Crystal & Symmetry & Case & Functional & Remark & Result \\
\hline
Ga₄As₃Sb & Pmm2 & - & GFN1-xTB (tight binding) & - & Hill shear modulus 26.93 GPa; E_VRH 69.69 GPa; Poisson's ratio from the Hill-averaged bulk and shear moduli 0.294; H_V (empirical estimate) 4.066 GPa; polycrystalline longitudinal sound velocity 4.241 km s⁻¹; transverse wave speed c_T in a polycrystalline solid 2.290 km s⁻¹ \\
ScB₃N₄ & Pmm2 & - & LDA & doubtful: it includes the strain energy of another functional's geometry & ΔE_f -0.77 eV/atom \\
SnSiC₂ & P-4m2 & -1% (100) biaxial strain & PET-OMat-S (machine-learned potential) & - & energy relative to the unstrained structure 3.177 meV per atom; avg. in-plane stress (+ = tension) -3.894 GPa \\
InGa₃As₄ & Cm & Cm ordering, 46% unlike pairs & PBEsol & - & ΔE_f -0.26 eV/atom \\
TaNbVN3 & P3m1 & at 4 GPa & PBEsol & - & electronic density of states near the Fermi level (within about 0.4 eV) 0.301 states/eV per atom \\
HfZrTaN₃ & P-3m1 & - & PBEsol & doubtful: it includes the strain energy of another functional's geometry & ΔE_f -1.78 eV/atom \\
SiO2 & Fd-3m & - & PBE+D3(BJ) & doubtful & orientationally averaged effective hole mass (harmonic average) 1.329 m_e \\
Ga₂PAs & P3m1 & -3% (10-10) biaxial strain, out-of-plane dimension fixed & PET-OMat-S (machine-learned potential) & - & lowest optical-branch frequency at the BZ center (negative for an imaginary mode) 52.00 cm^-1 \\
NaLiC₂ & C2/c & - & PET-OMat-S (machine-learned potential) & - & ΔE_f 0.08 eV/atom \\
TiSiO4 & I41md & +1.5% biaxial strain in the (100) plane & rigid-ion Morse (force field) & - & volume 9.6 Å³ per atom \\
ReSSe & P6₃mc & - & TPSS & doubtful: it includes the strain energy of another functional's geometry & ΔE_f -0.15 eV/atom \\
LiAg7O4 & C2/m & +1.5% biaxial strain in the (100) plane & PBEsol & - & volume 16.5 Å³ per atom \\